First-principles data

the study of doping limits (r2SCAN, against HSE06's band edges) gives Li2SrSiTe4 (I-42m) an upper limit of the Fermi level under n-type doping, measured down from the CBM of 0.325 eV and a p-type pinning energy relative to the VBM of -0.21 eV.
r²SCAN predicts that an interstitial H atom in Zr3UN4 (P2/c, No. 13) has a H binding energy (one added atom) of -0.86 eV, a ΔV_rel(H_i) of 3.6 Å3 and a change in total magnetization of the cell upon insertion of one H atom of 0.08 μB.
HSE06 predicts that rubidium hexachloroantimonate(V) (C2/c, No. 15) has a calculated bandgap of 3.40 eV.
DD-r2SCANH with spin-orbit coupling predicts that Cd2TeSe (P-4m2, No. 115) has a DD-r2SCANH minimum direct gap minus fundamental gap of 0.00 eV.
HSE06 gives Bi2Sr2O5 (P21/m, No. 11) a magnetic moment per atom of 0.00 μB/atom.
r²SCAN gives CuNbHf (P4/nmm, No. 129) a ΔEf of -0.10 eV/atom.
HSE06 predicts that Ga2Sn2O7 (C2/c) has a ΔEf of -1.68 eV/atom.
r2SCAN+rVV10 predicts that HgAu2Ca2 (P4/mbm, No. 127) has a bulk elastic modulus of 57 GPa.